DFT results

crystal; symmetry; case; theory; remark; result
Zr2InN; P63/mmc; -; HSE12; -; minimum optical phonon frequency ω_min at the Γ point (imaginary modes negative) 67.49 cm⁻¹
Cs2ZnPbCl6; Fm-3m; -; PET-MAD-S 1.6 (machine-learned potential); without LO-TO splitting; ω_max(Γ) 291 cm⁻¹
CaGaAsO; P63mc; in the unit cell of CaAlAsO; PBEsol; -; static dielectric constant ε0 14.2
CaH4O2BrCl; Imm2; -; HSE06; -; electron effective mass 0.46 m₀